First-principles data

Calculations on RuOsTe4 in P2/m with r²SCAN with spin–orbit coupling yield a r2SCAN band gap with spin-orbit coupling of 0.58 eV.

With r2SCAN meta-GGA, we obtain for the lithium iridium hydride Li$_{3}$IrH$_{4}$ in Cmcm, no. 63 an electron effective mass along the a axis of 0.055 m0, a b-axis electron effective mass of 0.83 m0 and an electron effective mass m$_{e}$* along the c direction of 1.2 m0.

With r²SCAN+rVV10 shifted to the HSE06 gap, we obtain for the potassium gold neptunium selenide KAuNpSe$_{3}$ in Cmcm, no. 63 a calculated absorption edge offset above E$_{g}$ of 0.44 eV, a direct absorption onset at α = 10 μm⁻¹ of 2.01 eV, a direct absorption coefficient at 589 nm of 14 per μm and a theoretical maximum power conversion efficiency of a 0.5 μm thick solar cell from direct absorption of 19.2 %.

With r2SCAN meta-GGA, we obtain for Si in I-43m, no. 217 a calculated lowest direct bandgap of 1.61 eV. In experiments on Si (Fd-3m), the smallest direct gap is 3.3 eV (298 K).

Calculations on the neodymium platinum germanide NdPt$_{2}$Ge$_{2}$ in P4/nmm, no. 129 with r2SCAN meta-GGA yield an electronic density of states at the Fermi level N(E$_{F}$) of 0.49 per eV per atom.

With r2SCAN meta-GGA, we obtain for Ca2MnRh2 in Immm a V/N of 20.6 Å³ per atom.

Calculations on YZrCo2 in Amm2 with r2SCAN meta-GGA yield a nearest-neighbour Co–Co distance of 2.31 angstrom, a d$_{NN}$(Zr–Co) of 2.68 angstrom and a d$_{NN}$(Y–Co) of 2.82 angstrom.

With r2SCAN meta-GGA, we obtain for CaCu$_{2}$Al$_{9}$ intermetallic in I4$_{1}$/amd, no. 141 a compression modulus of 85 GPa.